At the r2SCAN+SOC level, a neutral Sb vacancy in CuSnSbSe3 in P21/m (24-atom cell, from the pure elements) (remark: doubtful: it includes the strain energy of another functional's geometry) shows a defect formation energy of 0.46 eV. According to HSE06, a (001)-oriented film of Au₂Cu₃ (about 15 Å thick, with Pd for the outermost Au) has a work function of 4.47 eV. According to PBEsol, the (112̄0) IrCo₂AgAl₄ surface in #166 (10.4 Å film) has a density of states within about 0.2 eV of the Fermi level of 0.571 states/eV per atom. According to r2SCAN+D3(BJ), a freestanding sheet of Sn₂Se₃ in #164 (1 layer) has a density of states within about 0.2 eV of the Fermi level of 0.310 states/eV per atom.